DFT results

At the HSE06 on r2SCAN geometries level, an O atom (bonded to 1 In and 3 Zn; 2.70 Å from the defect) at an O vacancy holding two H (charge +2; as one H on metal and a hydroxyl; the missing O was bonded to 2 In, 1 Ga and 1 Zn; nearest metals Ga at 2.0 Å, In at 2.2 Å, Zn at 2.5 Å, In at 2.5 Å and Zn at 3.2 Å) in InGaZnO4 (amorphous) (remark: such values missed their lab check; a learned potential made the glass) shows a quadrupole coupling C_Q of ¹⁷O of -2.42 MHz.
According to ωB97M-V/SMD//B3LYP-D4 with no outer waters, the water-solvated [Zr(NCS)(OH)3(H2O)2] complex (distorted octahedral, singlet, ligand bound by 1 N; ligand, in any protonation state: thiocyanate) has an intrinsic atomic orbital charge on Zr of 1.68 e, an intrinsic atomic orbital charge on the NCS ligand of -0.68 e, a mean intrinsic atomic orbital charge per hydroxide ligand of -0.45 e, a mean intrinsic atomic orbital charge per water ligand of 0.17 e and an intrinsic atomic orbital charge on the most positive H of 0.438 e.
According to rev-vdW-DF2, the SiCl3/Mo(111) adsorption system (remark: some starts fell apart, so it may be short-lived) has a net Bader charge on the adsorbate of -0.71 e, a work function change on adsorption (one adsorbate per 1.2 nm²) of 0.08 eV and a highest harmonic wavenumber of the adsorbate of 420 cm-1.
According to transition-state theory on r2SCAN+rVV10, aniline adsorbed on OH-terminated amorphous SiO2 (4.1 OH nm⁻²) (1.45 nm² supercell) (remark: not checked against measurements; one patch of a glass that a learned potential made; the slab has a lower form) has a Arrhenius activation energy of molecular desorption (250 °C) of 1.03 eV, a log10 of the prefactor of molecular desorption in s⁻¹ (250 °C) of 17.4, a log10 of the rate constant of molecular desorption in s⁻¹ (150 °C) of 5.1, a log10 of the rate constant of molecular desorption in s⁻¹ (250 °C) of 7.5, a log10 of the rate constant of molecular desorption in s⁻¹ (350 °C) of 9.0 and a log10 of the rate constant of molecular desorption in s⁻¹ (450 °C) of 10.2.
At the RPBE on rescaled PBEsol geometries level, ruthenium(6-1-50) surface [P6_3/mmc, hexagonal] (vicinal, unreconstructed, terrace plane: (10-10), terrace termination: short d_12, edge termination: 2nd lowest PBEsol energy, min. CN: 5 (Ru)) (remark: not checked against measurements) shows a surface energy of 2.9 J/m².
According to r2SCAN molecular dynamics, the O PKA in hafnium oxide (monoclinic baddeleyite structure, axes a < b < c, β = 99°, bonded to 4 Hf, 192-atom cell at 0 K, kicked along [-1 0.34 0.28], 20° from pointing at a bonded neighbour, on a line that passes 0.7 Å from the Hf atom 2.0 Å ahead, one trajectory after a recoil of 29.7 eV) has a number of vacant Hf sites left of 0.00, a number of vacant O sites left of 1, a number of atoms left out of place (interstitial, shifted or on another element's site) of 2, a number of atoms that took a like atom's site of 1 and a final distance of the struck atom from its site of 3.2 Å.
According to r2SCAN+rVV10, Be/Zr co-substituted wurtzite AlN with cation-site fractions of 8.33% Be and 8.33% Zr (fully relaxed Al40Be4Zr4N48 supercell, one special quasi-random structure) has a mean Born effective charge of Al (perpendicular to c) of 2.57 e, a mean Born effective charge of Al (along c) of 2.75 e, a mean Born effective charge of Be (perpendicular to c) of 1.83 e, a mean Born effective charge of Be (along c) of 1.94 e, a mean Born effective charge of Zr (perpendicular to c) of 3.84 e and a mean Born effective charge of Zr (along c) of 4.31 e.
According to rev-vdW-DF2, the band of the twist of CH2 bonded to C and N (3 modes per cell) at the reacting site after the step Si-H* + Hf(NEtMe)4 → Si-Hf(NEtMe)3* + HNEtMe on Si(111), with one H on each top Si atom (1.2 nm² cell) (remark: the product may have lower forms) has a harmonic wavenumber (intensity-weighted mean) of 1291 cm-1.
At the PW6B95-D3(BJ)//ωB97X-D3(BJ) level, the exchange reaction Rh(CH2CHCH2)3(g) + Si2H6(g) → RhH(CH2CHCH2)2(g) + CH2CHCH2SiH2SiH3(g) (remark: not checked against measurements; part of the path wasn't followed, so the barrier may be higher) shows an activation enthalpy at 298 K (from separated reactants, singlet path) of 95.0 kJ/mol.
According to harmonic transition-state theory on rev-vdW-DF2, the reaction SiI3OC(CH3)(CHC(CH3)(O))* → SiI2OC(CH3)(CHC(CH3)(O))* + I* on Si-terminated NiSi2(111) (remark: this method missed its lab check on barriers) has a log10 of the backward rate constant in s⁻¹ (300 °C, per site at unit coverages) of -1.0 and a log10 of the reaction probability per collision from the gas (300 °C) of 0.0.